{"formula": "SnPbSe2", "sg": "R-3m, rhombohedral", "case": "(11-20) facet, 4.3 Å film", "xc": "PET-OMAD-S (machine-learned potential)", "surface energy σ [J/m^2]": 0.2}
{"formula": "ullmannite-type NiSbSe", "case": "(001) facet, 6.0 Å film", "xc": "PBEsol", "surface energy σ [J/m^2]": 0.7}
{"formula": "NbWCr2N2", "sg": "P4/nmm", "case": "(100) surface, 6.0 Å film", "xc": "SevenNet-l3i5 (machine-learned potential)", "surface energy σ [J/m^2]": 2.5}
{"formula": "NiPdMn2", "sg": "P4/mmm, tetragonal", "case": "(110) facet, 8.1 Å film", "xc": "PET-OMat-S (machine-learned potential)", "surface energy σ [J/m^2]": 1.6}
{"formula": "PtRu3", "sg": "Imm2, orthorhombic", "case": "(100) facet, 6.8 Å film", "xc": "r2SCAN", "remark": "doubtful: it includes the strain energy of another functional's geometry", "surface energy σ [J/m^2]": 3.0}
{"formula": "NiTeSe", "sg": "P3m1, trigonal", "case": "(11-20) facet, 3.7 Å film", "xc": "PBE", "remark": "doubtful: it includes the strain energy of another functional's geometry", "surface energy σ [J/m^2]": 0.4}
{"formula": "Si2CGe", "sg": "P-4m2, tetragonal", "case": "(100) facet, 5.2 Å film", "xc": "PBEsol", "surface energy σ [J/m^2]": 1.2}
{"formula": "TaSiAs", "sg": "P4/nmm", "case": "(100) surface, 3.5 Å film", "xc": "PET-OMat-S (machine-learned potential)", "surface energy σ [J/m^2]": 1.4}
{"formula": "rocksalt ZrC", "sg": "Fm-3m, cubic", "case": "(001) facet, 7.1 Å film", "xc": "PBE", "surface energy σ [J/m^2]": 1.6, "experiment": "ZrC (Fm-3m): mean surface energy 0.9 J/m²"}
{"formula": "ordered Ga0.5Al0.5N", "sg": "P3m1, trigonal", "case": "(11-20) facet, 7.9 Å film", "xc": "PBE+D3", "remark": "doubtful: it includes the strain energy of another functional's geometry", "surface energy σ [J/m^2]": 2.3}
{"formula": "MgSiN2", "sg": "R3m", "case": "(11-20) surface, 9.2 Å film", "xc": "PBEsol", "surface energy σ [J/m^2]": 1.0}
{"formula": "ε-FeSi", "sg": "P213", "case": "(001) surface, 20.0 Å film", "xc": "PBEsol", "remark": "doubtful: it includes the strain energy of another functional's geometry", "surface energy σ [J/m^2]": 2.8}
{"formula": "In3Ga2P4As", "sg": "R3m", "case": "(11-20) surface, 8.2 Å film", "xc": "PBEsol", "remark": "doubtful: it includes the strain energy of another functional's geometry", "surface energy σ [J/m^2]": 0.6}
{"formula": "Hf4CN", "sg": "Cmmm, orthorhombic", "case": "(010) facet, 11.3 Å film", "xc": "PBE", "remark": "doubtful: it includes the strain energy of another functional's geometry", "surface energy σ [J/m^2]": 2.2}
{"formula": "AgAu2Pt3", "sg": "Amm2, orthorhombic", "case": "(010) facet, 4.2 Å film", "xc": "EAM (force field)", "surface energy σ [J/m^2]": 1.8}
{"formula": "NiPdSi2", "sg": "Pmn2_1, orthorhombic", "case": "(010) facet, 10.7 Å film", "xc": "MACE-MPA-0 (machine-learned potential)", "surface energy σ [J/m^2]": 1.5}